Computed values

When Hg5S2SeTe2 in R3m is calculated with Stillinger-Weber (force field), the elastic stiffness constant C44 is 16.15 GPa, the isotropic Poisson ratio (VRH) is 0.354, the longitudinal wave speed c_L in a polycrystal is 2.996 km s⁻¹, the transverse elastic wave velocity in the polycrystal is 1.424 km s⁻¹ and the θ_D^el is 155.6 K.

When GaSnO2 in R-3m, #166 is calculated with LDA, the formation energy from the elements is -1.73 eV per atom.